Computed values

* bare W(110), C atom (in C2H5S; bonded to 2 H, C and S) of the adsorbed product of the step EtSH → SEt* + H* (EtSH dissociates at a bond to H), coverage 0.88 per nm²: PBEsol ΔSCF on r²SCAN+rVV10 geometries (remark: not checked against measurements; the product may have lower forms) core-level C 1s binding-energy shift (relative to C bonded to 2 H, C and S in gaseous EtSH, after adding the adsorbate-free surface's work function) -1.71 eV
* (0001)-oriented β-Si3N4 with surface concentrations of 6.0 × 10¹⁴ NH2/cm² and 6.0 × 10¹⁴ NH/cm², Ga atom (in C2H6Ga; bonded to 2 C, and to N of the surface) of the adsorbed product of the step N-H* + GaMe3 → N-GaMe2* + CH4, θ = 0.67 nm⁻²: r²SCAN ΔSCF on r²SCAN+rVV10 geometries (remark: not checked against measurements; the product may have lower forms) Ga 2p3/2 binding energy shift relative to Ga bonded to 3 C in gas-phase trimethylgallium -1.54 eV, initial-state part of the Ga 2p3/2 shift (relative to Ga bonded to 3 C in gaseous GaMe3) -0.38 eV, final-state (screening) part of the Ga 2p3/2 shift (relative to Ga bonded to 3 C in gaseous GaMe3) -1.16 eV